Crystal	Symmetry	Case	Functional	Result
cubic spinel CdIn2O4	-	neutral Cd vacancy (V(Cd)), 28-atom cell, μi = μi(pure element)	PBEsol	ΔEf 5.8 eV
(11-20) TiSiC2 surface	P63mc, No. 186	thickness t = 6.4 Å	PBEsol	VBM depth below vacuum 4.5 eV
(0 1 0) Cd4SSeTe2 surface	Cm, No. 8	thickness t = 6.6 Å	PBEsol	surface energy per unit area 0.3 J/m^2
(0 1 0) SnGeO4 surface	P21/c, No. 14	thickness t = 9.3 Å	PBEsol	calculated min. direct gap 1.733 eV
Cu2NiO4	Imma, No. 74	-	PBEsol	mass density 6.111 g/cm3; avg. NN distance rNN 1.903 Å; a 5.571 Å; b lattice parameter 5.644 Å; c lattice constant 8.636 Å; average bond length from Ni to its 4 closest atoms 1.895 Å
HfZrTiGeO8	I-4, No. 82	-	PBEsol	mass density 6.884 g/cm3; avg. NN distance rNN 1.867 Å; a 4.899 Å; c lattice constant 10.42 Å; average bond length from Ti to its 4 closest atoms 1.853 Å; average bond length from Ge to its 4 closest atoms 1.777 Å
InP	-	(110)-cut slab, thickness ≈ 8 Å, Sb substituted for the outermost P	BLYP	VBM depth below vacuum 3.9 eV
HfSSe	P3m1, No. 156	ultrathin sheet, 3-layer stack	PET-OMAD-S+D3(BJ) (machine-learned potential)	cleavage energy Ecl 0.7 J/m^2